Computed values

r2SCAN+U gives PbNiCr2O8 in P-3m1 a sizes of spin moments (with spin-orbit coupling, Ni) of 1.69 μB and a net spin moment (with spin-orbit coupling) of 2.00 μB per formula unit.
r2SCAN predicts that rhombohedral cadmium monouranate has a shear modulus of 49.9 GPa, a Young's modulus of 136 GPa, a Poisson ratio of 0.37, a density of 9.12 g/cm³, a hydrostatic bulk modulus of 169 GPa and a universal anisotropy index of 1.2.
r2SCAN+rVV10 predicts that Cs3Ce3PuSe8 in R-3m has a formation energy of -1.94 eV per atom.
r2SCAN predicts that ThMgZn4 in P6/mmm has a plasma frequency of 4.23 eV, a rms Fermi velocity of 5.67 ×10⁵ m/s, a resistivity times mean free path of 16.7 ×10⁻¹⁶ Ω m², a lowest plasma frequency of 4.16 eV, a highest plasma frequency of 4.38 eV and a resistivity times mean free path along best axis of 15.1 ×10⁻¹⁶ Ω m².
r2SCAN gives AgAu8Ge2 in C2/m a plasma frequency of 4.93 eV, a rms Fermi velocity of 7.37 ×10⁵ m/s, a resistivity times mean free path of 15.9 ×10⁻¹⁶ Ω m², a lowest plasma frequency of 4.49 eV, a highest plasma frequency of 5.17 eV and a resistivity times mean free path along best axis of 14.9 ×10⁻¹⁶ Ω m².
r2SCAN predicts that CaAl2Si2O8 in P21 has a gap slope with pressure of 61.5 meV/GPa, a calculated gap slope with log volume of -4.69 eV, a calculated least direct gap slope with log volume of -4.69 eV and a hydrostatic bulk modulus of 76.2 GPa. Experimentally, CaAl2Si2O8 (anorthite, P-1) has a bulk modulus of 83.4 GPa (single crystal, 298 K, pressure derivative fixed at 4, single-crystal X-ray diffraction).
r2SCAN predicts that SrMg9Ga3 in C2/m has a states at the Fermi level per eV per atom of its element (Sr 4d) of 0.74, a states at the Fermi level per eV per atom of its element (Ga 4s) of 0.072 and a states at the Fermi level per eV per atom of its element (Ga 4p) of 0.38.
r2SCAN gives HoIr3B2 in P6/mmm a wavelength (dip in reflectance) of 690 nm and a reflectance (dip in reflectance) of 51 %.
HSE06 gives Fe2Pd8Te in C2/m a calculated band gap of 0.00 eV.
r2SCAN+U predicts that Zn2NiSbO6 in P21/m has a calculated least direct gap of 0.27 eV and a calculated band gap with spin-orbit coupling of 0.07 eV.
r2SCAN+rVV10 gives Na2TlGaBr4 in P2/m an electron mass (at 7° from the normal to the ab plane) of 0.48 m_e and an electron mass (across that direction) of 0.68 m_e.
r2SCAN + SOC predicts that BaCaSn in Pnma has a valence spin splitting of 0.00 meV, a valence spin splitting coefficient α of 0.00 eV Å, a conduction spin splitting of 0.00 meV and a conduction spin splitting coefficient α of 0.00 eV Å.
r2SCAN+rVV10 predicts that K2PuBr6 in C2/m has a magnetic moment of 0.44 μB per atom.
r2SCAN gives Cs2TiO(P2O7) in Pnma an electron effective mass of 10.00 electron masses.
r2SCAN+rVV10 predicts that C6H3F3 in C2/c has an electrons per atom (filled shells, C 2p) of 2.6, a band centre from the valence band top (filled shells, C 2p) of -4.75 eV, an electrons per atom (filled shells, H 1s) of 0.7, a band centre from the valence band top (filled shells, H 1s) of -5.43 eV, an electrons per atom (filled shells, F 2p) of 5.3 and a band centre from the valence band top (filled shells, F 2p) of -5.80 eV.
r2SCAN predicts that UPt2Si2 in P4/nmm has a calculated band gap of 0.00 eV. In the lab, UPt2Si2 (P4/nmm) shows a band gap of 0 eV (CaBe2Ge2 type, a metal, no gap).